Relaxed structures from a DFT study of P on Sb's site at the Sb core of the 90° Shockley partial in GaSb (F-43m)

They can include metastable forms and reference structures, such as a clean host or a free molecule. Learned potentials proposed many of the starting structures, and made any amorphous part.

The defect in the dipole's cell (Ga288PSb287), relaxed in r2SCAN:
576
Lattice="21.2393 -21.3152 0.0118 23.7565 21.3152 -0.032 0 0 17.3492" pbc="T T T"
Sb 22.12 -18.208 0.011
Ga 24.596 -17.309 0.01
Sb 24.49 -14.653 0.007
Sb 16.975 -14.638 0.008
Ga 19.486 -13.749 0.011
Ga 26.956 -13.718 0.002
Sb 11.882 -11.098 0.019
Sb 19.447 -11.086 0.008
Sb 26.921 -11.077 -0.001
Ga 21.958 -10.205 0.005
Sb 21.989 -7.544 0.006
Ga 24.498 -6.655 0.001
Ga 31.922 -6.698 0.015
Ga 9.303 -6.62 0.017
Ga 16.986 -6.643 0.001
Sb 9.212 -3.955 0.019
Sb 17.109 -3.982 -0.004
Ga 4.143 -3.104 0.017
Ga 19.662 -3.107 0.002
Sb 20.012 -0.459 0.002
Ga 1.226 0.448 0.033
Sb 22.853 3.104 -0.002
Sb 38.349 3.061 0.001
Sb 15.514 3.24 -0.002
Ga 25.378 4.008 -0.003
Ga 40.846 4.018 -0.013
Ga 17.994 4.057 0.001
Sb 33.098 6.593 0.019
Sb 18.064 6.689 0.004
Sb 25.499 6.665 -0.001
Ga 28.022 7.542 0.002
Ga 35.627 7.52 -0.008
Ga 20.549 7.564 -0.002
Sb 20.573 10.211 0.001
Sb 28.063 10.206 -0.001
Ga 15.603 11.048 0.022
Ga 23.059 11.107 -0.008
Ga 30.58 11.095 0.011
Sb 23.02 13.763 -0.011
Sb 30.555 13.765 -0.005
Ga 18.048 14.575 -0.019
Ga 25.513 14.654 -0.013
Sb 25.403 17.312 -0.021
Ga 20.376 18.18 -0.028
Sb 3.769 -0.448 0.097
Ga 8.599 0.43 0.077
Ga 33.074 3.896 0.06
Sb 15.58 13.682 0.066
Ga 34.456 -3.276 0.183
Ga 14.949 0.68 0.341
Sb 34.981 -0.696 0.69
Ga 12.659 0.666 1.338
Sb 37.618 -0.659 1.916
Sb 13.232 -3.858 2.003
Sb 11.877 3.158 2.021
Sb 30.625 -11.098 2.144
Ga 13.176 -6.547 2.095
Ga 15.864 -3.041 2.145
Sb 31.107 -0.506 2.119
Ga 26.283 0.455 2.093
Ga 42.507 0.47 2.136
Ga 7.03 4.053 2.12
Ga 14.283 4.16 2.128
Ga 9.415 7.59 2.095
Sb 21.634 17.288 2.141
Ga 24.107 18.191 2.142
Sb 18.387 -18.193 2.176
Ga 20.878 -17.294 2.18
Sb 20.753 -14.642 2.176
Sb 28.189 -14.623 2.152
Ga 15.659 -13.794 2.178
Ga 23.246 -13.757 2.173
Sb 15.653 -11.105 2.17
Sb 23.202 -11.101 2.17
Ga 33.123 -10.283 2.157
Ga 10.623 -10.164 2.192
Ga 18.179 -10.206 2.18
Ga 25.691 -10.205 2.171
Sb 33.11 -7.658 2.166
Sb 25.717 -7.554 2.169
Sb 10.636 -7.465 2.18
Sb 18.217 -7.532 2.186
Ga 20.747 -6.657 2.177
Ga 28.211 -6.679 2.16
Sb 5.451 -3.97 2.195
Sb 20.884 -3.994 2.179
Sb 28.308 -4.023 2.162
Ga 37.995 -3.274 2.164
Ga 30.799 -3.163 2.161
Ga 23.417 -3.097 2.159
Ga 7.96 -3.022 2.231
Sb 16.413 -0.424 2.245
Sb 23.734 -0.446 2.15
Ga 18.907 0.448 2.204
Ga 5.081 0.455 2.249
Sb 4.595 3.099 2.168
Sb 19.147 3.104 2.173
Sb 26.638 3.101 2.151
Ga 36.935 3.858 2.164
Ga 21.643 4 2.171
Ga 29.212 3.95 2.154
Sb 29.299 6.628 2.159
Sb 36.886 6.568 2.154
Sb 21.761 6.656 2.168
Sb 14.344 6.772 2.161
Ga 31.842 7.497 2.202
Ga 16.843 7.563 2.173
Ga 24.26 7.559 2.168
Sb 16.85 10.194 2.186
Sb 24.302 10.219 2.166
Sb 31.869 10.195 2.176
Ga 19.325 11.089 2.168
Ga 26.809 11.11 2.166
Sb 19.285 13.735 2.166
Sb 26.785 13.774 2.161
Ga 21.758 14.635 2.158
Ga 29.293 14.68 2.167
Sb 23.769 20.851 2.156
Ga 35.585 -6.82 2.277
Sb 34.289 3.004 2.287
Sb 35.554 -4.191 2.373
Sb 7.673 -0.358 2.414
Ga 33.552 0.438 2.607
Sb 12.669 -0.376 3.87
Ga 12.081 -2.972 4.226
Sb 41.223 -0.465 4.243
Ga 29.877 0.438 4.243
Ga 38.65 0.45 4.198
Ga 10.671 4.108 4.22
Sb 10.654 6.737 4.249
Sb 22.127 -18.205 4.348
Ga 24.604 -17.306 4.35
Sb 16.972 -14.651 4.341
Sb 24.481 -14.658 4.342
Ga 19.484 -13.761 4.343
Ga 26.959 -13.769 4.336
Sb 19.449 -11.099 4.341
Sb 26.906 -11.123 4.335
Ga 29.387 -10.254 4.32
Ga 14.396 -10.156 4.329
Ga 21.958 -10.216 4.339
Sb 21.993 -7.556 4.339
Sb 29.38 -7.623 4.331
Sb 14.415 -7.462 4.302
Ga 31.878 -6.847 4.334
Ga 24.497 -6.659 4.337
Sb 31.876 -4.231 4.332
Sb 24.62 -4.003 4.333
Ga 4.104 -3.12 4.35
Ga 19.641 -3.085 4.349
Ga 27.122 -3.109 4.33
Sb 27.388 -0.456 4.305
Ga 1.244 0.456 4.326
Sb 15.43 3.113 4.276
Sb 22.87 3.102 4.334
Sb 38.319 3.095 4.318
Sb 8.205 3.227 4.323
Ga 17.919 3.987 4.334
Ga 25.398 4 4.325
Ga 40.843 4.004 4.305
Sb 18.03 6.641 4.341
Sb 25.516 6.665 4.328
Ga 20.519 7.533 4.334
Ga 28.043 7.546 4.328
Ga 35.63 7.507 4.334
Ga 13.124 7.605 4.335
Sb 13.114 10.227 4.34
Sb 20.555 10.186 4.333
Sb 28.09 10.223 4.327
Ga 23.041 11.092 4.333
Ga 30.611 11.139 4.335
Sb 23.005 13.749 4.329
Sb 30.62 13.829 4.327
Ga 18.051 14.595 4.347
Ga 25.496 14.639 4.325
Sb 25.372 17.295 4.317
Ga 20.401 18.198 4.312
Sb 11.884 -11.107 4.353
Ga 16.963 -6.604 4.353
Ga 9.388 -6.499 4.357
Sb 39.209 -4.073 4.361
Sb 17.06 -3.931 4.363
Sb 9.412 -3.788 4.359
Sb 3.753 -0.46 4.35
Sb 19.996 -0.438 4.424
Ga 15.152 0.439 4.391
Ga 22.547 0.451 4.361
Sb 30.439 3.053 4.357
Sb 33.094 6.588 4.404
Ga 15.617 11.031 4.366
Sb 15.601 13.656 4.407
Ga 34.286 -3.293 4.538
Ga 33.059 3.892 4.464
Ga 8.789 0.66 4.689
Sb 33.804 -0.699 5.063
Ga 11.071 0.652 5.693
Sb 31.158 -0.677 6.266
Sb 37.664 -0.505 6.432
Ga 42.488 0.454 6.418
Sb 11.817 3.143 6.37
Ga 9.427 7.575 6.439
Sb 18.36 -18.205 6.512
Ga 20.859 -17.309 6.515
Sb 20.741 -14.652 6.516
Sb 28.188 -14.614 6.52
Ga 23.237 -13.769 6.514
Ga 15.707 -13.741 6.509
Sb 15.677 -11.07 6.494
Sb 23.191 -11.112 6.512
Sb 30.629 -11.103 6.486
Ga 10.623 -10.169 6.522
Ga 18.2 -10.194 6.508
Ga 25.68 -10.221 6.502
Ga 33.114 -10.248 6.522
Sb 25.7 -7.572 6.508
Sb 33.106 -7.623 6.529
Sb 10.635 -7.472 6.522
Sb 18.236 -7.531 6.503
Ga 20.762 -6.656 6.507
Ga 28.194 -6.715 6.505
Ga 13.171 -6.551 6.492
Sb 28.26 -4.072 6.508
Sb 5.424 -4.005 6.507
Sb 20.899 -3.998 6.507
Sb 13.221 -3.859 6.481
Ga 30.746 -3.275 6.506
Ga 37.955 -3.171 6.511
Ga 23.432 -3.102 6.515
Ga 7.92 -3.05 6.505
Sb 23.761 -0.453 6.519
Ga 26.269 0.471 6.5
Sb 4.595 3.112 6.509
Sb 19.123 3.093 6.506
Sb 26.62 3.114 6.507
Ga 14.299 4.017 6.465
Ga 21.634 3.987 6.497
Ga 29.176 3.982 6.507
Ga 37.042 3.988 6.525
Ga 7.042 4.066 6.519
Sb 21.755 6.648 6.5
Sb 14.321 6.669 6.49
Sb 29.285 6.651 6.51
Sb 36.953 6.657 6.501
Ga 16.812 7.527 6.511
Ga 24.259 7.544 6.496
Ga 31.819 7.538 6.541
Sb 16.837 10.167 6.534
Sb 24.299 10.204 6.497
Sb 31.86 10.221 6.514
Ga 19.32 11.059 6.504
Ga 26.806 11.091 6.495
Sb 19.293 13.705 6.502
Sb 26.773 13.754 6.49
Ga 21.757 14.642 6.497
Ga 29.279 14.651 6.489
Sb 21.639 17.3 6.493
Ga 24.114 18.203 6.489
Sb 23.796 20.867 6.463
Ga 35.594 -6.805 6.579
Sb 35.56 -4.175 6.645
Ga 15.817 -3.001 6.553
Sb 7.334 -0.434 6.612
Ga 4.853 0.45 6.556
Ga 18.677 0.452 6.581
Sb 34.522 3.059 6.635
Sb 16.073 -0.34 6.737
Ga 35.238 0.487 6.944
Sb 11.071 -0.41 8.202
Sb 14.447 -7.514 8.639
Ga 11.712 -3.003 8.551
Sb 27.561 -0.461 8.605
Sb 41.382 -0.468 8.626
Ga 30.156 0.405 8.572
Ga 38.9 0.434 8.552
Ga 10.686 4.092 8.558
Sb 10.646 6.72 8.608
Sb 22.121 -18.207 8.686
Ga 24.597 -17.309 8.684
Sb 24.49 -14.652 8.682
Sb 16.976 -14.636 8.684
Ga 19.487 -13.748 8.687
Ga 26.956 -13.718 8.676
Sb 11.882 -11.097 8.694
Sb 19.448 -11.085 8.684
Sb 26.921 -11.076 8.674
Ga 14.406 -10.192 8.667
Ga 21.959 -10.203 8.682
Ga 29.412 -10.204 8.654
Sb 29.431 -7.561 8.675
Sb 21.991 -7.543 8.683
Ga 24.5 -6.654 8.68
Ga 31.925 -6.699 8.692
Ga 9.303 -6.62 8.69
Ga 16.986 -6.643 8.674
Sb 31.961 -4.054 8.747
Sb 39.176 -4.099 8.673
Sb 9.212 -3.956 8.692
Sb 17.11 -3.981 8.668
Sb 24.647 -3.994 8.693
Ga 4.144 -3.103 8.691
Ga 19.662 -3.106 8.674
Ga 27.171 -3.102 8.696
Sb 20.012 -0.459 8.676
Ga 1.226 0.448 8.708
Ga 22.525 0.457 8.659
Sb 8.269 3.11 8.658
Sb 22.853 3.104 8.672
Sb 30.481 3.058 8.652
Sb 38.351 3.062 8.679
Sb 15.514 3.24 8.673
Ga 33.074 3.901 8.746
Ga 25.378 4.008 8.672
Ga 40.848 4.019 8.663
Ga 17.994 4.056 8.675
Sb 33.098 6.597 8.698
Sb 18.064 6.689 8.679
Sb 25.499 6.665 8.672
Ga 28.022 7.542 8.676
Ga 35.628 7.522 8.668
Ga 13.124 7.581 8.657
Ga 20.549 7.565 8.671
Sb 13.11 10.214 8.677
Sb 20.573 10.211 8.675
Sb 28.063 10.206 8.671
Ga 15.603 11.048 8.702
Ga 23.059 11.107 8.666
Ga 30.58 11.095 8.685
Sb 15.579 13.682 8.742
Sb 23.021 13.763 8.664
Sb 30.555 13.766 8.669
Ga 18.048 14.577 8.662
Ga 25.513 14.654 8.661
Sb 25.404 17.312 8.654
Ga 20.379 18.18 8.666
Sb 3.769 -0.448 8.773
Ga 8.599 0.431 8.752
Ga 34.461 -3.267 8.859
Ga 14.948 0.679 9.015
Sb 34.98 -0.686 9.366
Ga 12.659 0.665 10.013
Sb 37.615 -0.653 10.592
Sb 13.23 -3.858 10.677
Sb 11.878 3.157 10.696
Sb 28.192 -14.616 10.827
Ga 23.249 -13.753 10.848
Sb 15.652 -11.105 10.845
Sb 23.206 -11.099 10.846
Sb 30.627 -11.089 10.82
Ga 25.696 -10.202 10.848
Sb 25.718 -7.553 10.847
Ga 28.21 -6.677 10.845
Ga 13.175 -6.547 10.768
Ga 23.399 -3.094 10.843
Ga 15.861 -3.042 10.816
Sb 31.125 -0.566 10.829
Sb 23.729 -0.444 10.826
Ga 26.279 0.457 10.771
Ga 42.511 0.473 10.813
Sb 4.597 3.103 10.843
Sb 19.146 3.103 10.846
Sb 26.635 3.103 10.828
Ga 36.935 3.858 10.841
Ga 21.643 4.001 10.844
Ga 29.207 3.959 10.836
Ga 7.032 4.059 10.795
Ga 14.286 4.154 10.807
Sb 29.296 6.635 10.836
Sb 36.885 6.568 10.829
Sb 21.762 6.656 10.841
Sb 14.349 6.765 10.843
Ga 9.418 7.598 10.772
Ga 16.845 7.563 10.849
Ga 24.26 7.561 10.84
Sb 24.303 10.22 10.839
Ga 19.329 11.087 10.844
Ga 26.809 11.113 10.838
Sb 19.288 13.733 10.843
Sb 26.787 13.776 10.834
Ga 21.761 14.635 10.835
Ga 29.295 14.682 10.84
Sb 21.645 17.287 10.824
Ga 24.115 18.194 10.821
Sb 23.772 20.854 10.834
Sb 18.391 -18.191 10.852
Ga 20.882 -17.292 10.856
Sb 20.756 -14.639 10.851
Ga 15.659 -13.794 10.853
Ga 10.623 -10.163 10.867
Ga 18.177 -10.206 10.854
Ga 33.109 -10.236 10.859
Sb 33.088 -7.597 10.88
Sb 10.635 -7.465 10.854
Sb 18.214 -7.532 10.861
Ga 35.581 -6.814 10.945
Ga 20.743 -6.657 10.852
Sb 5.454 -3.968 10.869
Sb 20.871 -3.994 10.858
Sb 28.357 -4.028 10.876
Ga 37.958 -3.27 10.867
Ga 7.962 -3.02 10.905
Sb 16.412 -0.427 10.917
Ga 18.905 0.447 10.877
Ga 5.083 0.458 10.924
Ga 31.84 7.501 10.879
Sb 16.853 10.195 10.863
Sb 31.868 10.198 10.852
Ga 30.893 -3.255 11.04
Sb 34.29 3.001 10.968
Sb 35.502 -4.188 11.071
Sb 7.674 -0.357 11.089
Ga 33.55 0.434 11.291
Sb 12.669 -0.378 12.545
Ga 12.081 -2.973 12.9
Sb 41.223 -0.463 12.917
Ga 29.873 0.438 12.909
Ga 38.649 0.453 12.872
Ga 10.673 4.11 12.895
Sb 10.656 6.739 12.924
Sb 22.135 -18.197 13.023
Ga 24.612 -17.295 13.025
Sb 16.972 -14.651 13.016
Sb 24.493 -14.643 13.017
Ga 19.484 -13.76 13.017
Ga 26.973 -13.745 13.01
Sb 11.882 -11.108 13.028
Sb 19.448 -11.099 13.016
Sb 26.932 -11.093 13.01
Ga 14.394 -10.158 13.003
Ga 21.957 -10.215 13.014
Ga 29.419 -10.207 12.995
Sb 21.989 -7.557 13.014
Sb 29.428 -7.563 13.007
Sb 14.412 -7.464 12.977
Ga 24.491 -6.658 13.011
Ga 16.959 -6.605 13.027
Ga 31.883 -6.596 13.015
Ga 9.388 -6.498 13.032
P 31.895 -4.199 13.024
Sb 39.207 -4.076 13.035
Sb 24.611 -4.003 13.007
Sb 17.05 -3.933 13.037
Sb 9.413 -3.788 13.033
Ga 4.112 -3.117 13.025
Ga 19.626 -3.084 13.023
Ga 27.114 -3.117 13.005
Sb 3.756 -0.457 13.025
Sb 27.384 -0.461 12.978
Ga 1.249 0.462 13.002
Ga 22.54 0.454 13.034
Sb 15.434 3.105 12.951
Sb 22.867 3.105 13.008
Sb 30.434 3.053 13.031
Sb 38.321 3.096 12.992
Sb 8.206 3.23 12.997
Ga 17.921 3.985 13.009
Ga 25.393 4.005 12.999
Ga 40.846 4.005 12.98
Sb 18.034 6.639 13.015
Sb 25.514 6.669 13.002
Ga 20.523 7.531 13.008
Ga 35.628 7.506 13.009
Ga 13.124 7.61 13.009
Ga 28.039 7.557 13
Sb 13.116 10.235 13.015
Sb 20.559 10.183 13.007
Sb 28.088 10.231 13.001
Ga 15.618 11.038 13.04
Ga 23.045 11.091 13.008
Ga 30.611 11.142 13.011
Sb 23.01 13.748 13.003
Sb 30.62 13.832 13.002
Ga 18.048 14.592 13.02
Ga 25.5 14.64 13
Sb 25.382 17.296 12.992
Ga 20.4 18.201 12.986
Sb 19.99 -0.438 13.098
Ga 15.153 0.432 13.066
Ga 33.055 3.892 13.138
Sb 33.091 6.588 13.079
Sb 15.596 13.663 13.08
Ga 34.104 -3.372 13.206
Ga 8.789 0.662 13.364
Sb 33.779 -0.738 13.732
Ga 11.072 0.652 14.367
Sb 31.145 -0.715 14.909
Ga 30.824 -3.35 14.986
Sb 11.818 3.142 15.044
Sb 28.304 -4.081 15.147
Sb 37.661 -0.506 15.102
Ga 42.489 0.456 15.092
Ga 14.302 4.011 15.136
Ga 9.43 7.581 15.112
Sb 23.798 20.869 15.135
Sb 18.363 -18.204 15.186
Ga 20.861 -17.307 15.19
Sb 20.743 -14.651 15.19
Sb 28.191 -14.608 15.194
Ga 23.24 -13.766 15.188
Ga 15.703 -13.746 15.184
Sb 15.674 -11.074 15.168
Sb 23.193 -11.111 15.185
Sb 30.632 -11.095 15.16
Ga 10.623 -10.169 15.197
Ga 18.196 -10.196 15.182
Ga 25.683 -10.22 15.175
Ga 33.103 -10.207 15.172
Sb 25.697 -7.573 15.18
Sb 33.09 -7.568 15.172
Sb 10.635 -7.472 15.197
Sb 18.231 -7.533 15.178
Ga 20.756 -6.657 15.181
Ga 28.188 -6.717 15.171
Ga 13.17 -6.552 15.168
Sb 5.427 -4.004 15.183
Sb 20.884 -3.999 15.177
Sb 13.219 -3.86 15.157
Ga 37.916 -3.172 15.158
Ga 23.412 -3.101 15.179
Ga 7.923 -3.049 15.181
Ga 15.814 -3.003 15.23
Sb 23.754 -0.452 15.19
Ga 4.855 0.453 15.231
Ga 26.261 0.475 15.166
Sb 4.598 3.116 15.184
Sb 19.123 3.092 15.182
Sb 26.616 3.118 15.178
Ga 21.634 3.987 15.173
Ga 29.168 3.997 15.169
Ga 37.035 3.98 15.197
Ga 7.044 4.071 15.193
Sb 21.755 6.648 15.177
Sb 14.326 6.662 15.156
Sb 29.281 6.662 15.179
Sb 36.948 6.65 15.175
Ga 16.814 7.527 15.183
Ga 24.259 7.545 15.172
Ga 31.818 7.541 15.214
Sb 16.84 10.168 15.205
Sb 24.3 10.205 15.173
Sb 31.86 10.222 15.189
Ga 19.324 11.057 15.177
Ga 26.806 11.093 15.171
Sb 19.295 13.702 15.173
Sb 26.775 13.756 15.166
Ga 21.759 14.641 15.169
Ga 29.28 14.652 15.165
Sb 21.647 17.3 15.159
Ga 24.12 18.206 15.16
Ga 35.591 -6.802 15.259
Sb 35.51 -4.175 15.29
Sb 7.335 -0.433 15.287
Ga 18.676 0.451 15.257
Sb 34.517 3.038 15.3
Sb 16.072 -0.343 15.414
Ga 35.226 0.458 15.607
Sb 11.072 -0.41 16.877
Ga 11.713 -3.002 17.227
Ga 30.138 0.418 17.206
Ga 38.896 0.433 17.225
Ga 10.686 4.092 17.23
Ga 14.406 -10.193 17.342
Ga 29.412 -10.206 17.329
Sb 29.429 -7.563 17.342
Sb 14.446 -7.515 17.314
Sb 31.958 -4.052 17.309
Sb 39.173 -4.101 17.309
Sb 24.644 -3.995 17.338
Ga 27.167 -3.105 17.321
Sb 27.553 -0.461 17.267
Sb 41.379 -0.468 17.296
Ga 22.525 0.457 17.334
Sb 8.269 3.11 17.332
Sb 30.476 3.067 17.3
Sb 10.646 6.719 17.28
Ga 13.124 7.579 17.313
Sb 13.111 10.212 17.314
